Zr-substituted perovskite SrTiO3 (1 Zr on Ti sites per 4 formula units), strained (001) film lattice-matched in plane to SrRuO3, P4 space group, indexed on the pseudocubic cell with a ≤ b
functional: PBEsol on r²SCAN+rVV10 geometries
remark: not checked against measurements; functionals give different space groups; for one orientation of the dopants
mean Born dynamical charge of strontium in the a direction: 2.49 e
bb component of the Born effective charge tensor averaged over Sr sites: 2.49 e
⟨Z*cc⟩ of Sr: 2.64 e
mean Born dynamical charge of zirconium in the a direction: 6.49 e
bb component of the Born effective charge tensor averaged over Zr sites: 6.49 e
⟨Z*cc⟩ of Zr: 6.50 e

perovskite SrTiO3 with 1 Y for Sr and 1 Al for Ti in 8 formula units, one quasi-random cell, stress-free, space group P1, pseudocubic axes a ≤ b ≤ c
functional: PBEsol on r²SCAN+rVV10 geometries
remark: not checked against measurements
mean Born dynamical charge of strontium in the a direction: 2.54 e
bb component of the Born effective charge tensor averaged over Sr sites: 2.55 e
⟨Z*cc⟩ of Sr: 2.58 e
mean Born dynamical charge of yttrium in the a direction: 3.93 e
bb component of the Born effective charge tensor averaged over Y sites: 4.14 e
⟨Z*cc⟩ of Y: 3.75 e

perovskite SrTiO3 with 4 Ca for Sr in 8 formula units, one quasi-random cell, (110) film at 0% biaxial strain, space group Pm, pseudocubic axes a ≤ b
functional: PBEsol on r²SCAN+rVV10 geometries
remark: not checked against measurements; for one orientation of the dopants
mean Born dynamical charge of strontium in the a direction: 2.53 e
bb component of the Born effective charge tensor averaged over Sr sites: 2.65 e
⟨Z*cc⟩ of Sr: 2.48 e
mean Born dynamical charge of calcium in the a direction: 2.52 e
bb component of the Born effective charge tensor averaged over Ca sites: 2.48 e
⟨Z*cc⟩ of Ca: 2.58 e

Ruddlesden-Popper Sr2TiO4 with 1 K for Sr and 1 Ta for Ti in 4 formula units, lowest arrangement found, stress-free, space group Pmm2, the ideal Ruddlesden-Popper cell's axes a ≤ b
functional: PBEsol on r²SCAN+rVV10 geometries
remark: not checked against measurements
mean Born dynamical charge of strontium in the a direction: 2.38 e
bb component of the Born effective charge tensor averaged over Sr sites: 2.38 e
⟨Z*cc⟩ of Sr: 2.71 e
mean Born dynamical charge of potassium in the a direction: 1.11 e
bb component of the Born effective charge tensor averaged over K sites: 1.11 e
⟨Z*cc⟩ of K: 1.34 e

Pb-substituted Ruddlesden-Popper Sr2TiO4 (2 Pb on Sr sites per 4 f.u.), lowest arrangement found, stress-free, space group P-1, the ideal Ruddlesden-Popper cell's axes a ≤ b
functional: PBEsol on r²SCAN+rVV10 geometries
remark: not checked against measurements
mean Born dynamical charge of strontium in the a direction: 2.41 e
bb component of the Born effective charge tensor averaged over Sr sites: 2.43 e
⟨Z*cc⟩ of Sr: 2.83 e
mean Born dynamical charge of lead in the a direction: 3.31 e
bb component of the Born effective charge tensor averaged over Pb sites: 3.06 e
⟨Z*cc⟩ of Pb: 3.18 e

RP-phase Sr2TiO4, (001) epilayer, biaxial strain -0.5%, SG I4/mmm, ideal R-P axes, a ≤ b
functional: PBEsol on r²SCAN+rVV10 geometries
remark: not checked against measurements
mean Born dynamical charge of strontium in the a direction: 2.38 e
bb component of the Born effective charge tensor averaged over Sr sites: 2.38 e
⟨Z*cc⟩ of Sr: 2.71 e
mean Born dynamical charge of titanium in the a direction: 7.08 e
bb component of the Born effective charge tensor averaged over Ti sites: 7.08 e
⟨Z*cc⟩ of Ti: 5.10 e

(110)-stacked superlattice of perovskite-structured SrTiO3 and CaHfO3, 1 and 1 cation planes in turn, stress-free, space group Ccc2, pseudocubic axes a ≤ b
functional: PBEsol on r²SCAN+rVV10 geometries
remark: not checked against measurements
mean Born dynamical charge of strontium in the a direction: 2.47 e
bb component of the Born effective charge tensor averaged over Sr sites: 2.47 e
⟨Z*cc⟩ of Sr: 2.60 e
mean Born dynamical charge of calcium in the a direction: 2.50 e
bb component of the Born effective charge tensor averaged over Ca sites: 2.50 e
⟨Z*cc⟩ of Ca: 2.55 e

8-formula-unit SrTiO3 perovskite supercell with 1 Zn substituted for Ti and 2 La for Sr, most stable configuration found, fully relaxed, P1 symmetry, pseudocubic a ≤ b ≤ c
functional: PBEsol on r²SCAN+rVV10 geometries
remark: not checked against measurements
mean Born dynamical charge of strontium in the a direction: 2.58 e
bb component of the Born effective charge tensor averaged over Sr sites: 2.55 e
⟨Z*cc⟩ of Sr: 2.66 e
mean Born dynamical charge of lanthanum in the a direction: 4.01 e
bb component of the Born effective charge tensor averaged over La sites: 4.40 e
⟨Z*cc⟩ of La: 4.21 e

perovskite (SrHfO3)_8 cell with 1 O missing and Ga occupying 2 of the Hf positions, lowest arrangement found, stress-free, space group Amm2, pseudocubic axes a ≤ b ≤ c
functional: PBEsol on r²SCAN+rVV10 geometries
remark: not checked against measurements
mean Born dynamical charge of strontium in the a direction: 2.52 e
bb component of the Born effective charge tensor averaged over Sr sites: 2.52 e
⟨Z*cc⟩ of Sr: 2.52 e
mean Born dynamical charge of hafnium in the a direction: 5.54 e
bb component of the Born effective charge tensor averaged over Hf sites: 5.54 e
⟨Z*cc⟩ of Hf: 5.69 e

perovskite SrTiO3 with 2 Ta for Ti and 1 Sr vacancy in 4 formula units, lowest arrangement found, stress-free, space group C2, pseudocubic axes a ≤ b ≤ c
functional: PBEsol on r²SCAN+rVV10 geometries
remark: not checked against measurements; its symmetry isn't settled
mean Born dynamical charge of strontium in the a direction: 2.50 e
bb component of the Born effective charge tensor averaged over Sr sites: 2.53 e
⟨Z*cc⟩ of Sr: 2.50 e
mean Born dynamical charge of titanium in the a direction: 7.36 e
bb component of the Born effective charge tensor averaged over Ti sites: 7.31 e
⟨Z*cc⟩ of Ti: 7.40 e

Hf-substituted perovskite SrTiO3 (1 Hf on Ti sites per 4 formula units), (110) epitaxial film at a biaxial misfit strain of +2%, P1 phase, pseudocubic axes chosen so that a ≤ b
functional: PBEsol on r²SCAN+rVV10 geometries
remark: not checked against measurements; for one orientation of the dopants
mean Born dynamical charge of strontium in the a direction: 2.52 e
bb component of the Born effective charge tensor averaged over Sr sites: 2.51 e
⟨Z*cc⟩ of Sr: 2.60 e
mean Born dynamical charge of hafnium in the a direction: 6.35 e
bb component of the Born effective charge tensor averaged over Hf sites: 6.43 e
⟨Z*cc⟩ of Hf: 6.37 e

perovskite SrTiO3, (110) film at +1% biaxial strain, space group Cc, pseudocubic axes a ≤ b
functional: PBEsol on r²SCAN+rVV10 geometries
remark: not checked against measurements; its symmetry isn't settled
mean Born dynamical charge of strontium in the a direction: 2.54 e
bb component of the Born effective charge tensor averaged over Sr sites: 2.54 e
⟨Z*cc⟩ of Sr: 2.56 e
mean Born dynamical charge of titanium in the a direction: 7.11 e
bb component of the Born effective charge tensor averaged over Ti sites: 7.11 e
⟨Z*cc⟩ of Ti: 6.57 e

Ruddlesden-Popper Sr4Ti3O10, (001) film at -1% biaxial strain, space group Cmce, the ideal Ruddlesden-Popper cell's axes a ≤ b
functional: PBEsol on r²SCAN+rVV10 geometries
remark: not checked against measurements
mean Born dynamical charge of strontium in the a direction: 2.47 e
bb component of the Born effective charge tensor averaged over Sr sites: 2.47 e
⟨Z*cc⟩ of Sr: 2.67 e
mean Born dynamical charge of titanium in the a direction: 7.23 e
bb component of the Born effective charge tensor averaged over Ti sites: 7.23 e
⟨Z*cc⟩ of Ti: 6.06 e

perovskite SrTiO3 with 1 Y for Ti and 1 Ta for Ti in 4 formula units, lowest arrangement found, stress-free, space group P1, pseudocubic axes a ≤ b ≤ c
functional: PBEsol on r²SCAN+rVV10 geometries
remark: not checked against measurements
mean Born dynamical charge of strontium in the a direction: 2.58 e
bb component of the Born effective charge tensor averaged over Sr sites: 2.51 e
⟨Z*cc⟩ of Sr: 2.54 e
mean Born dynamical charge of titanium in the a direction: 5.80 e
bb component of the Born effective charge tensor averaged over Ti sites: 5.75 e
⟨Z*cc⟩ of Ti: 5.75 e

RP-phase Sr2ZrO4, cell and ions fully relaxed at 0 GPa, P42/ncm, Ruddlesden-Popper prototype axes ordered a ≤ b
functional: PBEsol on r²SCAN+rVV10 geometries
remark: not checked against measurements
mean Born dynamical charge of strontium in the a direction: 2.35 e
bb component of the Born effective charge tensor averaged over Sr sites: 2.35 e
⟨Z*cc⟩ of Sr: 2.63 e
mean Born dynamical charge of zirconium in the a direction: 5.85 e
bb component of the Born effective charge tensor averaged over Zr sites: 5.85 e
⟨Z*cc⟩ of Zr: 4.98 e

Ruddlesden-Popper Sr5Ti4O13, stress-free, space group Ccce, the ideal Ruddlesden-Popper cell's axes a ≤ b
functional: PBEsol on r²SCAN+rVV10 geometries
remark: not checked against measurements
mean Born dynamical charge of strontium in the a direction: 2.48 e
bb component of the Born effective charge tensor averaged over Sr sites: 2.48 e
⟨Z*cc⟩ of Sr: 2.65 e
mean Born dynamical charge of titanium in the a direction: 7.18 e
bb component of the Born effective charge tensor averaged over Ti sites: 7.18 e
⟨Z*cc⟩ of Ti: 6.41 e

N-substituted SrTiO3 perovskite (2 N replacing O, 1 O vacancy, 4-f.u. cell), most stable configuration found, fully relaxed, P1 symmetry, pseudocubic a ≤ b ≤ c
functional: PBEsol on r²SCAN+rVV10 geometries
remark: not checked against measurements
mean Born dynamical charge of strontium in the a direction: 2.46 e
bb component of the Born effective charge tensor averaged over Sr sites: 2.43 e
⟨Z*cc⟩ of Sr: 2.61 e
mean Born dynamical charge of titanium in the a direction: 6.16 e
bb component of the Born effective charge tensor averaged over Ti sites: 6.16 e
⟨Z*cc⟩ of Ti: 5.49 e

SrHfO3 perovskite, I4/mcm phase, (001) film, biaxial strain of -3%, a ≤ b in pseudocubic notation
functional: PBEsol on r²SCAN+rVV10 geometries
remark: not checked against measurements
mean Born dynamical charge of strontium in the a direction: 2.40 e
bb component of the Born effective charge tensor averaged over Sr sites: 2.40 e
⟨Z*cc⟩ of Sr: 2.77 e
mean Born dynamical charge of hafnium in the a direction: 5.77 e
bb component of the Born effective charge tensor averaged over Hf sites: 5.77 e
⟨Z*cc⟩ of Hf: 5.56 e